Formula; System; Functional; Remark; E_act vs. separately adsorbed reactants [eV]
the reaction CH3CHCH* + O* → CH3CHC* + OH* on Co(0001); -; RPBE//rev-vdW-DF2; -; 1.01
surface step CH₂CHCH* + O* → CHCHCH* + OH* on the (110) face of molybdenum; -; optB88-vdW//rev-vdW-DF2; the same calculation in rev-vdW-DF2 missed its lab check; 1.36
elementary step NH(ads) + O(ads) → OH(ads) + N(ads) on Ir(211); -; optB88-vdW//rev-vdW-DF2; the same calculation in rev-vdW-DF2 missed its lab check; 1.17
the reaction Ru(dmbd)* + O* → Ru(CH3C(CH)C(CH2)CH3)* + OH* on Ru(10-11); dmbd: 2,3-dimethylbutadiene; RPBE//rev-vdW-DF2; -; 1.26
conversion of surface-bound Al(CH₃)₃ and RhCl(CO)₂ into surface-bound Al(CH₃)₃Cl and Rh(CO)₂ on Rh(111); -; optB88-vdW//rev-vdW-DF2; "the same calculation in rev-vdW-DF2 missed its lab check; only an estimate, as no saddle converged; the top lies below the separated reactants or products"; 0.90
reaction Ti(N(CH3)2)2Cl2* + Al* → Ti(N(CH3)2)2Cl* + AlCl* on Al-terminated Al3Ti(110); -; RPBE//rev-vdW-DF2; a lower path, on which other bonds change too, may exist; 1.00
surface step RuF₂* + H* ⟶ RuF* + HF* on RuSi(110) with the CsCl structure and mixed Ru/Si termination; -; RPBE//rev-vdW-DF2; -; 0.57
surface step CH₂C* + O* → CHC* + OH* on the (111) face of nickel; -; r2SCAN+rVV10//rev-vdW-DF2; the same calculation in rev-vdW-DF2 missed its lab check; 1.30